Q: What does MS-PBEl give for NbRu2Pt (space group P4/mmm)?
A: The V/N is 14.6 Å^3/atom.

Q: What does HSEsol give for Na2Li2Ca4SbAsP2 (space group Pm)?
A: The mh* (harmonic average over directions) is 0.933 m_0, the polycrystalline shear modulus in the Voigt-Reuss-Hill approximation is 19.16 GPa, the Hill-averaged Young's modulus is 49.23 GPa, the ω_max(Γ) of the simulation cell is 336.1 cm-1, the mixing enthalpy with respect to Pm NaLiCa2AsP and Pm NaLiCa2SbP is 1.740 meV per atom and the Hill-averaged Poisson ratio is 0.285.

Task: estimate the rev-vdW-DF2 result for GaBNP (space group P3m1) (-1.5% biaxial strain in the (10-10) plane).
Answer: theoretical minimum direct band gap 0.497 eV

Q: What does LDA give for TaInO2 (space group R-3m)?
A: The DOS within ~0.2 eV of EF is 0.372 states/eV per atom and the average electron speed at the Fermi level is 6.271 10⁵ m/s.

Task: estimate the HSE12s result for CaLuSeS (space group R3m).
Answer: lowest ω_opt(Γ) (< 0 if imaginary) 135.6 cm-1

Q: What does MACE-MPA-0 (machine-learned potential) give for CuNb3O8 (space group C2/c)?
A: The bulk modulus K is 120 GPa.

Task: estimate the HSE06 result for Ba4CdTe5 (space group I4/mmm) (on the lattice of Ba4SrTe5).
Answer: theoretical band gap 1.17 eV

Q: What does PBEsol give for GeSi3C6 (space group Cm)?
A: The elastic-constant Debye temperature TD is 984.1 K.

Task: estimate the HSE06 result for VPd2Ag (space group P4/mmm).
Answer: elastic constant C13 118.6 GPa, elastic constant C33 208.8 GPa, elastic constant C44 68.01 GPa, Hill-averaged Poisson ratio 0.349, speed of sound (longitudinal, polycrystalline) 4.650 km s⁻¹ and aggregate shear-wave velocity VS 2.241 km s⁻¹

Task: estimate the PBEsol result for FePtNi10 (space group C2/m).
Answer: ΔEf -0.04 eV atom⁻¹

Task: estimate the TM result for HfNbW2C4 (space group Cmmm).
Answer: theoretical band gap 0.00 eV

Task: estimate the HSE06 result for RuPb2 (space group I4/mcm).
Answer: elastic constant C33 167.4 GPa, elastic constant C44 36.47 GPa, ω_max(Γ) of the simulation cell 186.9 cm-1, Hill-averaged Poisson ratio 0.309, speed of sound (longitudinal, polycrystalline) 3.520 km s⁻¹ and aggregate shear-wave velocity VS 1.850 km s⁻¹

Q: What does r²SCAN give for Cs4TlF5 (space group I4) (remark: without LO-TO splitting)?
A: The highest-frequency Γ mode without LO–TO splitting is 223 cm-1.

Task: estimate the PBEsol result for Mg2ScPd (space group F-43m).
Answer: elastic-constant Debye temperature TD 307.1 K

Task: estimate the r²SCAN result for BaB2SiS6 (space group P1) (remark: without LO-TO splitting).
Answer: highest-frequency Γ mode without LO–TO splitting 703 cm-1

Task: estimate the r²SCAN result for CdPbSn2Te4 (space group P2/m) (remark: without LO-TO splitting).
Answer: highest-frequency Γ mode without LO–TO splitting 116 cm-1